{"compound": "hexagonal InAlSe3", "space_group": "P6_3/mmc", "method": "PBE+D3(BJ)", "bulk modulus [GPa]": 64}
{"compound": "rhombohedral Pb2ZrTiO6", "space_group": "R3m", "method": "SevenNet-l3i5 (machine-learned potential)", "volume [Å³/atom]": 14}